[HISS] monoclinic HfO2 (space group P21/c), C on O's site, on the O site with 3 Hf neighbours at a mean 2.08 Å, net spin 0 μB at charge +6 and 1 μB at charge +5 (remark: it has rearranged away from the named sites; one charge is never the lowest (negative U); an unsure charge correction; the host also self-traps holes; such values missed their lab check): vertical emission energy if radiative (hole capture at charge +5) = 0.90 eV, vertical photoionization energy (hole release from charge +6) = 5.09 eV
[HISS] α-quartz silica, point defect Ir_Si, spin magnetic moments of 1 and 0 μB in charge states +2 and +1, respectively (remark: such values missed their lab check): vertical emission energy if radiative (electron capture at charge +2) = 7.27 eV, vertical photoionization energy (hole release from charge +2) = 1.70 eV
[DD-r2SCAN] gallium nitride, nearest-neighbor Sc_Ga–V_Ga pair, spin magnetic moments of 1 and 0 μB in charge states -2 and -3, respectively (remark: such values missed their lab check): vertical emission energy if radiative (electron capture at charge -2) = 0.55 eV, vertical photoionization energy (electron release from charge -3) = 1.84 eV, vertical emission energy if radiative (hole capture at charge -3) = 1.85 eV, vertical photoionization energy (hole release from charge -2) = 3.14 eV
[r2SCAN] silicon, point defect Cu_i, spin magnetic moments of 0 and 1 μB in charge states +1 and 0, respectively (remark: depends on the cell's size; such energies were too low in their lab check): vertical emission energy if radiative (electron capture at charge +1) = 0.11 eV, vertical photoionization energy (electron release from charge 0) = 0.13 eV, vertical emission energy if radiative (hole capture at charge 0) = 0.65 eV, vertical photoionization energy (hole release from charge +1) = 0.66 eV